r²SCAN+rVV10 on rescaled PBEsol geometries predicts that the open ledge along [112̄] on the (111) surface terminated by the N layer of TiN (Fm3̄m) (monolayer-high unreconstructed step from the (243) vicinal surface, terrace width 8.9 Å, second most stable edge termination in PBEsol for μ midway between the elemental limits, lowest-coordinated edge atom N (CN 2), stoichiometric) (remark: such dipoles came out smaller than the few measured ones) has a step dipole per period along the edge (positive values lower the work function) of 0.788 D.

RPBE on rescaled PBEsol geometries predicts that the step along [010] on the (100) surface of W (Im-3m) (unreconstructed, one layer high, from the vicinal (901) surface with terraces 14.2 Å wide) (remark: rough, as it depends on the slab's thickness; such dipoles came out smaller than the few measured ones) has a step dipole per period along the edge (positive values lower the work function) of 0.032 D.